1. reaction cyclo[C(CH2CH3)CH2CH2CHCH]* → EtCpH* + H* on Ru(10-11), EtCpH: 1-ethylcyclopentadiene: RPBE//rev-vdW-DF2 barrier height from the adsorbed reactant to the transition state 0.15 eV